With DFT (r2SCAN), we obtain for TaWCrMn (F-43m) a modulus of elasticity in shear of 132 GPa, a Young's modulus of 342 GPa, a Poisson's ratio ν of 0.29, a density of 14.1 g/cm3, a modulus of hydrostatic compression of 276 GPa and a Ranganathan–Ostoja-Starzewski anisotropy index of 0.48.
Calculations on Mg4MnAu5 (P4/mmm) with DFT (r2SCAN) yield a modulus of elasticity in shear of 35.0 GPa, a Young's modulus of 93.8 GPa, a Poisson's ratio ν of 0.34, a density of 10.9 g/cm3, a modulus of hydrostatic compression of 97.2 GPa and a Ranganathan–Ostoja-Starzewski anisotropy index of 2.4.
Calculations on SrCuMn2Se4 (Cmcm) with DFT (r2SCAN) yield a modulus of elasticity in shear of 14.6 GPa, a Young's modulus of 40.4 GPa, a Poisson's ratio ν of 0.39, a density of 5.50 g/cm3, a modulus of hydrostatic compression of 58.4 GPa and a Ranganathan–Ostoja-Starzewski anisotropy index of 4.1.
With r2SCAN+rVV10, we obtain for BaSrCuGe (R3m) a modulus of elasticity in shear of 8.7 GPa, a Young's modulus of 22.9 GPa, a Poisson's ratio ν of 0.31, a density of 4.33 g/cm3, a modulus of hydrostatic compression of 20.1 GPa and a Ranganathan–Ostoja-Starzewski anisotropy index of 11.
With DFT (r2SCAN), we obtain for YAg4Au (F-43m) a modulus of elasticity in shear of 28.2 GPa, a Young's modulus of 77.4 GPa, a Poisson's ratio ν of 0.37, a density of 10.3 g/cm3, a modulus of hydrostatic compression of 102 GPa and a Ranganathan–Ostoja-Starzewski anisotropy index of 0.00.
With DFT (r2SCAN), we obtain for Ti6Sn2Si (P-62m) a modulus of elasticity in shear of 62.9 GPa, a Young's modulus of 161 GPa, a Poisson's ratio ν of 0.28, a density of 5.70 g/cm3, a modulus of hydrostatic compression of 120 GPa and a Ranganathan–Ostoja-Starzewski anisotropy index of 0.39.
With r2SCAN+rVV10, we obtain for InGeTe3 (P-31m) a modulus of elasticity in shear of 15.4 GPa, a Young's modulus of 38.8 GPa, a Poisson's ratio ν of 0.26, a density of 5.94 g/cm3, a modulus of hydrostatic compression of 22.8 GPa and a Ranganathan–Ostoja-Starzewski anisotropy index of 2.3.
Calculations on Sr2SiSe2S2 (P21/m) with r2SCAN+rVV10 yield a modulus of elasticity in shear of 21.5 GPa, a Young's modulus of 54.9 GPa, a Poisson's ratio ν of 0.27, a density of 3.95 g/cm3, a modulus of hydrostatic compression of 40.3 GPa and a Ranganathan–Ostoja-Starzewski anisotropy index of 0.87.
With r2SCAN+U, we obtain for Li2MnF6 (P-3m1) a modulus of elasticity in shear of 34.6 GPa, a Young's modulus of 85.6 GPa, a Poisson's ratio ν of 0.24, a density of 3.36 g/cm3, a modulus of hydrostatic compression of 54.6 GPa and a Ranganathan–Ostoja-Starzewski anisotropy index of 0.14.
Calculations on copper zinc germanium selenide (Cu2ZnGeSe4) (I-4) with DFT (r2SCAN) yield a modulus of elasticity in shear of 30.7 GPa, a Young's modulus of 80.0 GPa, a Poisson's ratio ν of 0.30, a density of 5.54 g/cm3, a modulus of hydrostatic compression of 67.9 GPa and a Ranganathan–Ostoja-Starzewski anisotropy index of 0.79. In the lab, Cu2ZnGeSe4 (tetragonal) shows a density of 5.48 g/cm³.
With DFT (r2SCAN), we obtain for Hf2IrGa3 (Cm) a modulus of elasticity in shear of 59.8 GPa, a Young's modulus of 158 GPa, a Poisson's ratio ν of 0.32, a density of 12.4 g/cm3, a modulus of hydrostatic compression of 148 GPa and a Ranganathan–Ostoja-Starzewski anisotropy index of 0.31.
With DFT (r2SCAN), we obtain for In2AlF9 (P321) a modulus of elasticity in shear of 39.6 GPa, a Young's modulus of 97.7 GPa, a Poisson's ratio ν of 0.23, a density of 3.85 g/cm3, a modulus of hydrostatic compression of 53.2 GPa and a Ranganathan–Ostoja-Starzewski anisotropy index of 6.1.
Calculations on La2Au3 (Cmcm) with DFT (r2SCAN) yield a modulus of elasticity in shear of 12.6 GPa, a Young's modulus of 35.8 GPa, a Poisson's ratio ν of 0.42, a density of 11.1 g/cm3, a modulus of hydrostatic compression of 68.3 GPa and a Ranganathan–Ostoja-Starzewski anisotropy index of 2.6.
With DFT (r2SCAN), we obtain for Ag2Zn3F8 (C2/m) a modulus of elasticity in shear of 8.1 GPa, a Young's modulus of 23.3 GPa, a Poisson's ratio ν of 0.44, a density of 5.20 g/cm3, a modulus of hydrostatic compression of 62.6 GPa and a Ranganathan–Ostoja-Starzewski anisotropy index of 9.0.
With DFT (r2SCAN), we obtain for V2CrB2 (P4/mbm) a modulus of elasticity in shear of 231 GPa, a Young's modulus of 536 GPa, a Poisson's ratio ν of 0.16, a density of 6.17 g/cm3, a modulus of hydrostatic compression of 264 GPa and a Ranganathan–Ostoja-Starzewski anisotropy index of 0.05.
Calculations on UWC2 (Pnma) with DFT (r2SCAN) yield a modulus of elasticity in shear of 154 GPa, a Young's modulus of 384 GPa, a Poisson's ratio ν of 0.25, a density of 14.6 g/cm3, a modulus of hydrostatic compression of 251 GPa and a Ranganathan–Ostoja-Starzewski anisotropy index of 0.11.
Calculations on C26H20O4 (P-1) with r2SCAN+rVV10 yield a modulus of elasticity in shear of 5.2 GPa, a Young's modulus of 13.6 GPa, a Poisson's ratio ν of 0.31, a density of 1.41 g/cm3, a modulus of hydrostatic compression of 11.6 GPa and a Ranganathan–Ostoja-Starzewski anisotropy index of 3.9.
With DFT (r2SCAN), we obtain for Rb4Au7Sn2 (R-3m) a modulus of elasticity in shear of 11.0 GPa, a Young's modulus of 30.3 GPa, a Poisson's ratio ν of 0.38, a density of 8.22 g/cm3, a modulus of hydrostatic compression of 40.8 GPa and a Ranganathan–Ostoja-Starzewski anisotropy index of 1.3.
With DFT (r2SCAN), we obtain for CaHfZn (P4/nmm) a modulus of elasticity in shear of 26.5 GPa, a Young's modulus of 68.2 GPa, a Poisson's ratio ν of 0.28, a density of 6.54 g/cm3, a modulus of hydrostatic compression of 52.8 GPa and a Ranganathan–Ostoja-Starzewski anisotropy index of 0.38.
Calculations on Ca4GaSi3 (Pmm2) with DFT (r2SCAN) yield a modulus of elasticity in shear of 41.0 GPa, a Young's modulus of 97.7 GPa, a Poisson's ratio ν of 0.19, a density of 2.68 g/cm3, a modulus of hydrostatic compression of 52.6 GPa and a Ranganathan–Ostoja-Starzewski anisotropy index of 0.09.
With DFT (r2SCAN), we obtain for Ca2HgPb (Fm-3m) a modulus of elasticity in shear of 29.6 GPa, a Young's modulus of 70.6 GPa, a Poisson's ratio ν of 0.19, a density of 7.11 g/cm3, a modulus of hydrostatic compression of 38.3 GPa and a Ranganathan–Ostoja-Starzewski anisotropy index of 0.02.
Calculations on Na3Sr3GaAs4 (P63mc) with r2SCAN+rVV10 yield a modulus of elasticity in shear of 24.1 GPa, a Young's modulus of 59.7 GPa, a Poisson's ratio ν of 0.24, a density of 3.91 g/cm3, a modulus of hydrostatic compression of 37.8 GPa and a Ranganathan–Ostoja-Starzewski anisotropy index of 0.03.
Calculations on Sr2RhO3 (Immm) with DFT (r2SCAN) yield a modulus of elasticity in shear of 65.9 GPa, a Young's modulus of 166 GPa, a Poisson's ratio ν of 0.26, a density of 6.02 g/cm3, a modulus of hydrostatic compression of 109 GPa and a Ranganathan–Ostoja-Starzewski anisotropy index of 0.82.
With r2SCAN+rVV10, we obtain for Mg2In2SeS4 (P-3m1) a modulus of elasticity in shear of 20.3 GPa, a Young's modulus of 52.5 GPa, a Poisson's ratio ν of 0.30, a density of 3.91 g/cm3, a modulus of hydrostatic compression of 40.9 GPa and a Ranganathan–Ostoja-Starzewski anisotropy index of 1.1.